Simulation summary

## GaB3As3Sb (P3m1)
HSE results
ΔHf: 0.08 eV/atom

## K2InH5 (potassium indium hydride) (P4/mmm)
PET-MAD-S 1.6+D3(BJ) (machine-learned potential) results
ΔHf: -0.11 eV/atom

## Cu5In intermetallic (P-62m)
HSE results
ΔHf: -0.02 eV/atom

## Ti2MoGa (P4/mmm)
MS2 results
ΔHf: -0.42 eV/atom